DFT results

## tetragonal palladium(II) selenide [P4_2/m]
r2SCAN+rVV10 results
incompressibility: 109 GPa

## Fe6CoSi [R-3m]
r²SCAN results
incompressibility: 183 GPa

## ullmannite-type PdSbTe
PBEsol results
incompressibility: 95 GPa

## CuGa2AsTe2 [I-4m2]
r²SCAN results
incompressibility: 60 GPa